First-principles data

MoGe$_2$, slab model of the (001) surface, thickness ≈ 12 Å, As substituted for the outermost Ge | GGA-PBE | vacuum work function: 4.70 eV
Hg2ZnS3 in P3m1, neutral Hg interstitial, 24-atom cell, from the pure elements | GGA-PBE | E$_{form}$: 2.23 eV
tetragonal LuYN$_2$ in P4/mmm, (1 1 0) surface plane, film thickness 7.1 Å | GGA-PBE | E$_{vac}$ − E$_{VBM}$: 3.09 eV
hexagonal ordered Hf$_{0.5}$Ti$_{0.5}$B$_2$ in P6/mmm, titanium-site silver, sublattice concentration 1/4 | r²SCAN | ΔE$_{sub}$: 6.68 eV
trigonal Te in P3121, (0001) surface, 6.0 Å film | PBE+D3(BJ) (remark: doubtful: it includes the strain energy of another functional's geometry) | surface energy per unit area: 0.46 J/m²
orthorhombic CdMgSSe in Pmm2, selenium-site nitrogen (site 1 of 3), sublattice concentration 1/6 | GGA-PBEsol | ΔE$_{sub}$: 2.94 eV
hexagonal NbSe$_2$ in P6$_3$/mmc | PBE+D3(BJ) | formation enthalpy: -0.87 eV per atom
ordered W$_{0.5}$Mo$_{0.5}$Si$_2$, slab model of the (100) surface, ~8 Å slab cut parallel to the {001} planes of the tetragonal parent structure | PW91 | mean density of states in a window of roughly ±0.2 eV centred on E$_F$: 0.516 states/eV per atom